| Compound | Space group | System | Functional | Remark | Result |
|---|---|---|---|---|---|
| VMo4GeSi2 | No. 15 | Zn_{Ge} center, substitution level 1/4 | BEEF-vdW | - | density of states within about 0.4 eV of the Fermi energy 0.627 states/eV per atom |
| Y4RhNi3 | No. 25 | - | PBEsol | - | density of states within about 0.4 eV of the Fermi energy 0.713 states/eV per atom |
| Pt3Ag2 | No. 164 | Fe_{Pt} center (next to 3 Ag and 9 Pt), substitution level 1/21 | r²SCAN+rVV10 | - | density of states within about 0.4 eV of the Fermi energy 0.653 states/eV per atom; spin polarization near the Fermi level -6.93 %; total spin moment m_s of the cell 5.093 μB; largest atomic spin magnetic moment 3.632 μB |
| Ti2RhPtAg2Al2 | No. 115 | - | r²SCAN-L | - | density of states within about 0.4 eV of the Fermi energy 0.595 states/eV per atom |
| Zr2Ti3CrN6 | P-1 | Sc substituting for Zr, 1 in 4 | r2SCAN | - | density of states within about 0.4 eV of the Fermi energy 0.364 states/eV per atom; spin polarization near the Fermi level -13.15 %; total spin moment m_s of the cell 3.798 μB; largest atomic spin magnetic moment 2.322 μB |
| Mg3ScPt12 | No. 123 | neutral Mg_{Pt} center (site 5 of 5), 32-atom host supercell | PBEsol | - | density of states within about 0.4 eV of the Fermi energy 0.670 states/eV per atom |
| NiSnTe4 | No. 10 | - | HSE06 | - | density of states within about 0.4 eV of the Fermi energy 0.412 states/eV per atom |
| Hf2NbGe | No. 123 | - | r2SCAN | - | density of states within about 0.4 eV of the Fermi energy 0.694 states/eV per atom |
| WB2 (tungsten diboride) | No. 12 | - | LDA | - | density of states within about 0.4 eV of the Fermi energy 0.279 states/eV per atom |
| La2Sc2Bi2P | I4/mmm | As substituting for Bi, 1 in 10 | r2SCAN | - | density of states within about 0.4 eV of the Fermi energy 0.854 states/eV per atom |
| Ti5IrGa2 | No. 139 | Al_{Ga} center, 12.5% Al substitution | r²SCAN+SOC | - | density of states within about 0.4 eV of the Fermi energy 0.774 states/eV per atom |
| TiPtTe4 | No. 164 | neutral V_{Te} center (next to 3 Pt), 24-atom host supercell | HSE06+D3(BJ) | - | density of states within about 0.4 eV of the Fermi energy 0.375 states/eV per atom |
| ordered BeAg2Si0.5Ge0.5Te4 | No. 38 | - | LDA | - | density of states within about 0.4 eV of the Fermi energy 0.261 states/eV per atom |
| Fe3Co7 | P-6m2 | Zn substituting for Co (site 1 of 4), 14.3% Zn | HSE06 | doubtful: the cell isn't fully relaxed | density of states within about 0.4 eV of the Fermi energy 0.466 states/eV per atom; spin polarization near the Fermi level -51.05 %; total spin moment m_s of the cell 20.64 μB; largest atomic spin magnetic moment 3.138 μB |
| FeCoAs | No. 157 | - | LDA | - | density of states within about 0.4 eV of the Fermi energy 1.016 states/eV per atom; spin polarization near the Fermi level -58.53 %; largest atomic spin magnetic moment 2.109 μB |
| La2Pd3AgP4 | No. 21 | - | r2SCAN | - | density of states within about 0.4 eV of the Fermi energy 0.322 states/eV per atom |
| SnSbTe3 | P21/m | - | LDA | - | density of states within about 0.4 eV of the Fermi energy 0.433 states/eV per atom |
| Sc7BCl12 | R-3 | Mg substituting for Sc (next to 6 Cl), 1 in 14 | PBEsol | - | density of states within about 0.4 eV of the Fermi energy 0.382 states/eV per atom |
| ζ′-Au5Sn | - | Zr_{Sn} center, substitution level 1/4 | optB88-vdW | - | density of states within about 0.4 eV of the Fermi energy 0.337 states/eV per atom |
| TiAu8 | I4/mmm | - | SOGGA11 | - | density of states within about 0.4 eV of the Fermi energy 0.685 states/eV per atom |
| TaW2Mo2Si10 | No. 139 | - | LDA (VWN) | - | density of states within about 0.4 eV of the Fermi energy 0.178 states/eV per atom |
| Co2Ni2Cu3 | No. 160 | Fe_{Ni} center (site 1 of 2), 12.5% Fe substitution | r²SCAN+rVV10 | - | density of states within about 0.4 eV of the Fermi energy 0.690 states/eV per atom; spin polarization near the Fermi level -55.80 %; total spin moment m_s of the cell 21.56 μB; largest atomic spin magnetic moment 3.192 μB |
| CaPdGa2Ge | I4mm | neutral Ca-on-Pd antisite, 25-atom cell | PBEsol | - | density of states within about 0.4 eV of the Fermi energy 0.315 states/eV per atom |
| LaPd6Te2 | No. 8 | neutral V_{Pd} center (next to 4 La and 8 Pd), 36-atom host supercell | r2SCAN | - | density of states within about 0.4 eV of the Fermi energy 0.484 states/eV per atom |
| Ti2NbRu6Al3 | No. 12 | - | WC | - | density of states within about 0.4 eV of the Fermi energy 0.697 states/eV per atom |
| Sn5Ge5Si2 | No. 6 | Bi_{Ge} center (next to 1 Ge and 3 Sn), substitution level 1/10 | HSE06 | - | density of states within about 0.4 eV of the Fermi energy 0.150 states/eV per atom |
| Mg2YAg | No. 63 | neutral V_{Mg} center, 32-atom host supercell | r²SCAN+SOC | - | density of states within about 0.4 eV of the Fermi energy 0.610 states/eV per atom |
| Sr3GaO | Pm-3m | - | BLYP | - | density of states within about 0.4 eV of the Fermi energy 0.711 states/eV per atom |
| IrCuZn6 | No. 25 | Ni_{Cu} center, substitution level 1/4 | BEEF-vdW | - | density of states within about 0.4 eV of the Fermi energy 0.303 states/eV per atom |
| Hf3W2Ti3Si8 | Pm | Ni substituting for Si (site 8 of 8), 1 in 16 | r2SCAN | doubtful: the cell may not be fully relaxed | density of states within about 0.4 eV of the Fermi energy 0.459 states/eV per atom |
| Sr2Zn6In | P-3m1 | - | PBEsol | - | density of states within about 0.4 eV of the Fermi energy 0.446 states/eV per atom |
| ZrCuSn | No. 186 | neutral V_{Zr} center, 36-atom host supercell | HSE06 | - | density of states within about 0.4 eV of the Fermi energy 0.286 states/eV per atom |